H2ZnO2 [P-3m1]
functional: r²SCAN+D3(BJ)
unit-cell parameter a: 3.175 Å
lattice constant c: 4.532 Å
ρ_calc: 4.172 g/cm³
average nearest-neighbor distance ⟨d_NN⟩: 1.191 Å
mean layer spacing: 4.532 Å
experimental value: a = 3.194, c = 4.714 Å (β (high pressure form), CdI2 type), density = 4 g/cm³ (CdI2 type (C6), high-pressure form, powder, synthesised above 120 kbar at 400 C)

Ge2Si3O10 [C2], In substituting for Ge, 1/4 substitution
functional: DFT-PBE
unit-cell parameter a: 10.67 Å
b-axis lattice constant: 10.55 Å
lattice constant c: 7.840 Å
mean distance between the dopant and its 4 nearest neighbours: 2.047 Å
per-atom volume change ΔV/V_0: 3.369 %

VSi5C6 [P-4m2], Sb substituting for Si (site 3 of 3), 10% Sb
functional: DFT-PBEsol
unit-cell parameter a: 3.137 Å
lattice constant c: 13.32 Å
mean distance between the dopant and its 4 nearest neighbours: 2.083 Å
per-atom volume change ΔV/V_0: 3.762 %

Ga4Sb3P [P-43m], Te substituting for Sb, 8.33% Te
functional: DFT-PBEsol
unit-cell parameter a: 5.963 Å
mean distance between the dopant and its 4 nearest neighbours: 2.723 Å
per-atom volume change ΔV/V_0: 1.038 %

PbCdSeTe [R3m], P substituting for Te, +3% biaxial strain in the (0001) plane (indexed on the ordered cell), 1 in 7
functional: DFT-PBEsol
unit-cell parameter a: 4.401 Å
lattice constant c: 19.83 Å
mean distance between the dopant and its 6 nearest neighbours: 2.791 Å
per-atom volume change ΔV/V_0: -1.742 %

TbYFe4 [F-43m]
functional: DFT-PBEsol
unit-cell parameter a: 7.094 Å

cubic trimagnesium diphosphide, Ge substituting for P (site 1 of 2), 1/16 substitution
functional: DFT (LDA)
unit-cell parameter a: 11.92 Å
mean distance between the dopant and its 6 nearest neighbours: 2.626 Å
per-atom volume change ΔV/V_0: 0.884 %

carborundum [P-6m2]
functional: DFT-r2SCAN
unit-cell parameter a: 3.070 Å
lattice constant c: 5.358 Å
ρ_calc: 3.045 g/cm³
average nearest-neighbor distance ⟨d_NN⟩: 1.768 Å
mean separation ⟨d⟩ between carbon and its 4 closest neighbors: 1.831 Å
experimental value: SiC (4-layer polytype, P63mc): density = 3.19 g/cm³ (ceramic, sintered, mixed 4H/6H, powder with 0.22 wt% O)

indium mononitride, with -1.5% equibiaxial strain applied parallel to (0001)
functional: DFT-PBEsol
unit-cell parameter a: 3.478 Å
lattice constant c: 5.771 Å
experimental value: unstrained InN (P63mc): a = 3.533, c = 5.693 Å (300 K)

Sr2VReO6 [Fm-3m]
functional: DFT-PBEsol
unit-cell parameter a: 7.748 Å

Sc2InAlN4 [Pmmm]
functional: DFT-PBE
unit-cell parameter a: 3.131 Å
b-axis lattice constant: 4.519 Å
lattice constant c: 6.343 Å

InGaNSb [Cm]
functional: rVV10
unit-cell parameter a: 17.80 Å
b-axis lattice constant: 3.342 Å
lattice constant c: 5.919 Å
ρ_calc: 6.147 g/cm³
average nearest-neighbor distance ⟨d_NN⟩: 2.234 Å
β (conventional cell): 100.6 degrees

Mo4SSe3Te4 [P3m1], I substituting for Te (site 3 of 4), 1/12 substitution
functional: PBE+D3(BJ)
unit-cell parameter a: 3.366 Å
lattice constant c: 26.29 Å
mean distance between the dopant and its 3 nearest neighbours: 2.753 Å
per-atom volume change ΔV/V_0: -0.144 %

TiCuAl4 [P4/nmm]
functional: DFT-PBE
unit-cell parameter a: 4.020 Å
lattice constant c: 13.56 Å

InGa3Se4 [P3m1], Ge substituting for Ga (site 2 of 3), 1/12 substitution
functional: PBE+D3(BJ)
unit-cell parameter a: 3.853 Å
lattice constant c: 16.20 Å
mean distance between the dopant and its 4 nearest neighbours: 2.547 Å
per-atom volume change ΔV/V_0: 0.507 %

Fe7Co [Im-3m]
functional: DFT-PBEsol
unit-cell parameter a: 5.598 Å

Al4Te2SeS, ultrathin sheet
functional: DFT-PBEsol
unit-cell parameter a: 3.852 Å
b-axis lattice constant: 6.634 Å
average nearest-neighbor distance ⟨d_NN⟩: 2.458 Å
vertical distance between the top and bottom atoms: 5.245 Å
mean separation ⟨d⟩ between aluminum and its 4 closest neighbors: 2.540 Å

inverse perovskite Ca3PbO, N substituting for O, 1/7 substitution
functional: DFT-r2SCAN
unit-cell parameter a: 4.854 Å
mean distance between the dopant and its 6 nearest neighbours: 2.389 Å
per-atom volume change ΔV/V_0: 0.472 %

Ge2NPO [Cc]
functional: DFT-PBEsol
unit-cell parameter a: 9.521 Å
b-axis lattice constant: 6.197 Å
lattice constant c: 5.621 Å
ρ_calc: 4.160 g/cm³
average nearest-neighbor distance ⟨d_NN⟩: 1.914 Å
β (conventional cell): 96.77 degrees

VCoNiSi3 [R3m]
functional: DFT-r2SCAN
unit-cell parameter a: 3.781 Å
lattice constant c: 37.64 Å

elemental silicon, substitutional Sb atom, 1/54 substitution
functional: DFT-PBEsol
unit-cell parameter a: 5.451 Å
mean distance between the dopant and its 4 nearest neighbours: 2.558 Å
per-atom volume change ΔV/V_0: 0.849 %

In3GaAs2Sb2 [P3m1], Pb substituting for Ga, 1/4 substitution
functional: DFT-PBEsol
unit-cell parameter a: 4.426 Å
lattice constant c: 14.43 Å
mean distance between the dopant and its 4 nearest neighbours: 2.843 Å
per-atom volume change ΔV/V_0: 2.017 %

MgZn2O3 [Cm], In substituting for Zn (site 1 of 4), In doping level: 8.33%
functional: DFT-PBEsol
unit-cell parameter a: 11.88 Å
b-axis lattice constant: 3.280 Å
lattice constant c: 7.690 Å
mean distance between the dopant and its 4 nearest neighbours: 2.092 Å
per-atom volume change ΔV/V_0: 2.447 %

GaAlB4N6 [Cm], Pb substituting for Al, 1/6 substitution
functional: DFT-r2SCAN
unit-cell parameter a: 10.28 Å
b-axis lattice constant: 2.739 Å
lattice constant c: 6.858 Å
mean distance between the dopant and its 4 nearest neighbours: 2.095 Å
per-atom volume change ΔV/V_0: 3.212 %

MgNi4S8 [R-3m], Cu substituting for Ni (site 2 of 2), 1/8 substitution
functional: DFT-PBE
unit-cell parameter a: 6.782 Å
lattice constant c: 18.05 Å
mean distance between the dopant and its 6 nearest neighbours: 2.396 Å
per-atom volume change ΔV/V_0: 1.471 %

Ge3SiO8 [P2/m]
functional: DFT-PBE
unit-cell parameter a: 4.422 Å
b-axis lattice constant: 2.860 Å
lattice constant c: 8.869 Å

Y2Te2Se, Sb substituting for Te in a sheet, 1/14 substitution
functional: DFT-PBEsol
unit-cell parameter a: 4.177 Å
vertical distance between the top and bottom atoms: 6.997 Å
mean distance between the dopant and its 3 nearest neighbours: 2.975 Å
relative variation of the area per atom: -1.081 %

TaNbN2 [Pmm2], O substituting for N (next to 2 Nb and 4 Ta), O doping level: 12.5%
functional: DFT-PBEsol
unit-cell parameter a: 2.872 Å
b-axis lattice constant: 2.929 Å
lattice constant c: 5.074 Å
mean distance between the dopant and its 6 nearest neighbours: 2.242 Å
per-atom volume change ΔV/V_0: 0.297 %

NbSi3C4 [R3m]
functional: DFT-r2SCAN
unit-cell parameter a: 3.139 Å
lattice constant c: 31.80 Å

Sb4S5Se [Cm]
functional: PBE+D3(BJ)
unit-cell parameter a: 18.38 Å
b-axis lattice constant: 3.903 Å
lattice constant c: 6.761 Å
ρ_calc: 5.012 g/cm³
average nearest-neighbor distance ⟨d_NN⟩: 2.705 Å
β (conventional cell): 97.14 degrees

PtCoO2 delafossite, Ga substituting for Co, 1/7 substitution
functional: DFT-PBE
unit-cell parameter a: 2.868 Å
lattice constant c: 17.98 Å
mean distance between the dopant and its 6 nearest neighbours: 1.971 Å
per-atom volume change ΔV/V_0: 1.478 %

Cd2SSe [P3m1], As substituting for S (site 2 of 2), 25% As
functional: DFT-PBEsol
unit-cell parameter a: 4.199 Å
lattice constant c: 14.04 Å
mean distance between the dopant and its 4 nearest neighbours: 2.642 Å
per-atom volume change ΔV/V_0: 1.189 %